| compound | space group | system | functional | remark | ΔE$_{f}$ [eV] |
|---|---|---|---|---|---|
| AuAg$_{14}$Bi intermetallic | Amm2, #38 | neutral Ag vacancy defect ($\mathrm{Vac_{Ag}}$) (site 3 of 7), 32-atom cell, from the pure elements | HSE06 hybrid DFT | doubtful: it includes the strain energy of another functional's geometry | 0.61 |
| TiTe | P4/nmm | neutral Ti vacancy, 32-atom cell, Te-rich | rVV10 | - | -0.35 |
| Zr$_{3}$TaSi$_{2}$ (zirconium tantalum silicide) | Fmm2, #42 | neutral Ta vacancy defect ($\mathrm{Vac_{Ta}}$), 36-atom cell, from the pure elements | HSE06 hybrid DFT | doubtful: it includes the strain energy of another functional's geometry | 4.30 |
| In$_{3}$GaSe$_{4}$ (indium gallium selenide) | P1, #1 | neutral antisite In on the Ga sublattice ($\mathrm{In_{Ga}}$) (site 1 of 2), 32-atom cell, from the pure elements | DFT-LDA | doubtful: it includes the strain energy of another functional's geometry | -0.03 |
| Pb$_{7}$SnS$_{8}$ (lead tin sulfide) | P4/mmm, #123 | neutral antisite S on the Pb sublattice ($\mathrm{S_{Pb}}$) (site 4 of 4), 32-atom cell, from the pure elements | BEEF-vdW | doubtful: the cell's symmetry or starting geometry may have kept it from a lower structure | 4.01 |
| Pb4SSe3 | Pmm2 | neutral Cu interstitial, 32-atom cell, from the pure elements | MS-B86bl | doubtful: it includes the strain energy of another functional's geometry | 1.29 |
| CaY$_{2}$Te$_{3}$ (calcium yttrium telluride) | P-3m1, #164 | neutral Y self-interstitial ($\mathrm{Y_{i}}$), 24-atom cell, from the pure elements | LAK | doubtful: it includes the strain energy of another functional's geometry | 5.14 |
| Cl$_{2}$I$_{2}$Nb | Immm, #71 | neutral antisite I on the Cl sublattice ($\mathrm{I_{Cl}}$), 40-atom cell, from the pure elements | DFT (PBEsol) | doubtful: it includes the strain energy of another functional's geometry | 1.00 |
| LiPd$_{2}$ intermetallic | Fd-3m, #227 | neutral antisite Pd on the Li sublattice ($\mathrm{Pd_{Li}}$), 24-atom cell, Li-rich | DFT (PBEsol) | doubtful | 1.68 |
| AlAs$_{2}$Ga$_{4}$Sb$_{3}$ | Cm, #8 | neutral Ga vacancy defect ($\mathrm{Vac_{Ga}}$) (next to 2 As and 2 Sb), 30-atom cell, from the pure elements | BEEF-vdW | doubtful: it includes the strain energy of another functional's geometry | 1.97 |
| IrAu$_{2}$Zn$_{5}$ intermetallic | C2/m, #12 | neutral antisite Ir on the Zn sublattice ($\mathrm{Ir_{Zn}}$) (next to 4 Au, 2 Ir and 6 Zn), 32-atom cell, from the pure elements | MACE-MPA-0 (machine-learned potential) | - | 0.71 |
| Y$_{5}$C (yttrium carbide) | R-3m, #166 | neutral C vacancy defect ($\mathrm{Vac_{C}}$), 24-atom cell, Y-rich | r2SCAN+D3(BJ)+SOC | doubtful: it includes the strain energy of another functional's geometry | 0.49 |
| Ti3Co4Cu | R-3m | neutral Cu-on-Ti antisite (8-fold site), 32-atom cell, from the pure elements | PET-OMat-S (machine-learned potential) | - | 1.16 |
| TiMo2TaS8 | P-6m2 | neutral S-on-Mo antisite, 36-atom cell, from the pure elements | BEEF-vdW | doubtful: it includes the strain energy of another functional's geometry | 5.38 |
| NaSrTa$_{2}$O$_{6}$ (sodium strontium tantalum oxide) | Cmmm, #65 | neutral O vacancy defect ($\mathrm{Vac_{O}}$) (site 3 of 3), 30-atom cell, from the pure elements | HSE06 hybrid DFT | doubtful: it includes the strain energy of another functional's geometry | 6.67 |
| NaMg2AlS4 | I-42m | neutral Mg-on-Al antisite, 64-atom cell, from the pure elements | PBEsol+D3(BJ) | doubtful: it includes the strain energy of another functional's geometry | 1.86 |